When the reaction Ge-H* + MoO2Cl2 → Ge-Cl* + MoHO2Cl (ligand's swap with surface hydrogen) on Ge(100)-(2×1):H, one H per surface dimer atom (surface supercell of 1.28 nm²) is calculated with r2SCAN+rVV10, the TS distance between the Ge and Cl atoms that become bonded is 2.56 Å, the TS distance between the Mo and H atoms that become bonded is 1.79 Å, the d(Ge–H) at the TS (bond cleaved) is 1.92 Å, the d(Mo–Cl) at the TS (bond cleaved) is 2.49 Å and the lower bound on the imaginary frequency of the transition state is 84 cm⁻¹.